{"compound": "amorphous SiO2 with a methylated surface, used as a model of SiOCH, having 2.8 Si-CH3 and 1.4 OH per square nanometer", "system": "reaction [C5H9O2]* + Ru(tmm)(CO)3 → [C5H9O2]Ru(tmm)(CO)2* + CO (Ru(tmm)(CO)3 = tricarbonyl(trimethylenemethane)ruthenium) at a full inhibitor layer of pivalic acid (bound by tBuCOOH + OH* → C5H9O2* + H2O; 0.7 per nm²), cell footprint 1.45 nm²", "method": "r2SCAN+rVV10", "remark": "an unconfirmed saddle; one patch of a glass that a learned potential made; the slab may have a lower form", "reacting Ru-O distance at the transition state [Å]": 2.85, "reacting Ru-C distance at the transition state [Å]": 3.04}
{"compound": "model native oxide of Cu: Cu2O(100), bridging OH coverage 5.6 per nm²", "system": "reaction Ru(tmm)(CO)3 → Ru(tmm)(CO)2* + CO (Ru(tmm)(CO)3 = tricarbonyl(trimethylenemethane)ruthenium) at a full inhibitor layer of 3-hexyne (bound by hexyne + H* → C6H11*; 2.8 per nm²), less one molecule per cell,, cell footprint 1.43 nm²", "method": "r2SCAN+rVV10", "reacting Ru-O distance at the transition state [Å]": 2.85, "reacting Ru-C distance at the transition state [Å]": 3.31}
{"compound": "bare Ru(0001)", "system": "reaction RuO4 → RuO3* + O* at a full inhibitor layer of hexanethiol (bound by HexSH → C6H13S* + ½ H2; 5.7 per nm²), 1.57 nm² cell", "method": "r2SCAN+rVV10", "remark": "other bonds change too; the inhibitors move aside, over an unknown barrier", "reacting Ru-O distance at the transition state (shorter of two) [Å]": 1.98, "reacting Ru-O distance at the transition state (longer of two) [Å]": 2.51}
{"compound": "hydroxylated monoclinic ZrO2(-111) with 4.5 bridging OH nm⁻²", "system": "reaction Ru(tmm)(CO)3 → Ru(tmm)(CO)2* + CO (Ru(tmm)(CO)3 = tricarbonyl(trimethylenemethane)ruthenium) at a full inhibitor layer of bis(dimethylamino)dimethylsilane (bound by SiMe2(NMe2)2 + H* → SiC4H12N* + C2H7N; 2.3 per nm²), less one molecule per cell,, cell footprint 1.33 nm²", "method": "r2SCAN+rVV10", "remark": "an unconfirmed saddle", "reacting Ru-O distance at the transition state [Å]": 2.64, "reacting Ru-C distance at the transition state [Å]": 2.56}